Calculated properties

With DFT (r2SCAN), we obtain for lithium copper fluoride (Li<sub>2</sub>CuF<sub>5</sub>) (#15) a V/N of 10.0 Å³ per atom.
Calculations on thallium manganese neptunium sulfide (TlMnNpS<sub>4</sub>) (#11) with DFT (r2SCAN) yield a V/N of 24.4 Å³ per atom.
With DFT (r2SCAN), we obtain for La2Cu3Si (Fmmm) a V/N of 21.2 Å³ per atom.
Calculations on zirconium rhodium nitride (Zr<sub>6</sub>Rh<sub>2</sub>N) (#12) with DFT (r2SCAN) yield a V/N of 18.8 Å³ per atom.
With r²SCAN+rVV10, we obtain for (NH4)2ReCl6 (Fm-3m) a V/N of 13.7 Å³ per atom.
Calculations on Sc<sub>2</sub>ZnAl<sub>3</sub> intermetallic (#194) with DFT (r2SCAN) yield a V/N of 17.6 Å³ per atom.
With DFT (r2SCAN), we obtain for Ti<sub>4</sub>Ni<sub>2</sub>Pt<sub>3</sub> intermetallic (#12) a V/N of 14.5 Å³ per atom.
With DFT (r2SCAN), we obtain for silver palladium fluoride (Ag<sub>2</sub>PdF<sub>8</sub>) (#12) a V/N of 13.5 Å³ per atom.